Simulation summary

near-interface Si dangling bond (three N neighbours) with an extra H, Si3N4 on polar-face Al0.25Ga0.75N, 1.0 Å from the N-face Al0.25Ga0.75N (000-1) interface (interface 2) into the amorphous Si3N4 | r²SCAN (remark: one site in one model; a lower structure may be missing; a form with H as a separate proton is probably lower; not checked against measurements) | energy gained by binding H, relative to interstitial H 5.7 Å into a-Si3N4, for E_F at the Al0.25Ga0.75N valence-band edge -2.61 eV